Calculated properties

formula & space group & case & theory & remark & result \\
\hline
Ca-Si co-doped wurtzite AlN with 8.33% Ca and 8.33% Si on the cation sites & - & (0001) film, ε$_{xx}$ = ε$_{yy}$ = +2%, single SQS cell (Al$_{40}$Ca$_{4}$Si$_{4}$N$_{48}$) & r2SCAN+rVV10 & - & volume per cation site 22.06 Å³; c/a ratio 1.550; mean internal parameter u 0.3877; mean in-plane stress (positive if tensile) 7.6 GPa \\
Si(100)-(2×1) with a monolayer of hydrogen (one H on every dimerized Si) & - & reaction Si-H* + ZrCl4 → Si-Cl* + ZrHCl3 (ligand's swap with surface hydrogen), lateral cell size 1.18 nm² & r2SCAN+rVV10 & - & Si-Cl distance at the transition state (a bond that the reaction forms) 2.25 Å; Zr-H distance at the transition state (a bond that the reaction forms) 1.91 Å; Si-H distance at the transition state (a bond that the reaction breaks) 1.93 Å; Zr-Cl distance at the transition state (a bond that the reaction breaks) 2.63 Å \\
a free-standing (011) film of 7 cation layers cut from polar orthorhombic (Pca21) ZrO2 & - & polar axis c, bare & r2SCAN+rVV10 & not checked against measurements; it may have no barrier to the lower form; only metastable & mean bond length of O bound to 2 cations (at the polarization's negative face) 2.01 Å; mean Bader charge of O bound to 2 cations (at the polarization's negative face) -1.25 e; mean bond length of O bound to 3 cations (at the polarization's negative face) 2.13 Å; mean Bader charge of O bound to 3 cations (at the polarization's negative face) -1.32 e \\
isolated neutral As–La diatomic system & - & lowest-energy spin-unrestricted solution found & scalar-relativistic r2SCAN & - & net number of unpaired spins (1.3 Å apart) 2; net number of unpaired spins (1.4 Å apart) 2; net number of unpaired spins (1.5 Å apart) 2; net number of unpaired spins (2 Å apart) 0.00; net number of unpaired spins (2.2 Å apart) 0.00 \\
SiO2 on Si(001) under 1.5% biaxial tension & - & O atom (bonded to 2 Si at 1.56 to 1.75 Å with an angle of 161°; 2.3 Å from the defect's centre; 4.9 Å into the amorphous SiO2 from the interface) at interstitial H (charge -1; 5.3 Å into the amorphous SiO2 from the interface) in a stack & HSE06 ΔSCF & atoms' shifts narrowly missed their lab check; one small model of the interface & core-level O 1s binding-energy shift (relative to the mean line inside the amorphous SiO2 without the defect) -2.67 eV \\
free-standing rutile (P42/mnm) GeO$_{2}$(001) slab with 16 cation layers & - & zero adsorbate coverage & one-shot HSE06 on r2SCAN+rVV10 orbitals and geometries & not checked against measurements & surface energy (mean of both faces) 2.19 J/m2; energy relative to the bulk rutile (P42/mnm) phase 330.9 meV per cation \\
reaction MoH((CH3)3CN)2Cl* + H* → Mo((CH3)3CN)2Cl* + H2* on Mo(110) & - & - & RPBE//rev-vdW-DF2 & this method puts whole depositions too far uphill; a ligand is bound by another atom than usual & reaction energy (each species adsorbed separately) 1.05 eV \\
copper & Fm$\bar{3}$m & Re on Cu's site at the 1/2⟨110⟩ 60° dislocation, Burgers vector b = 1/2⟨110⟩, ξ = ⟨110⟩, glide on (111), linear defect density of 1 per 7.6 Å & DFT-PBEsol & - & distance from Re to its nearest atom (in the bulk) 2.54 Å; Löwdin charge of Re (in the bulk) -0.62 e \\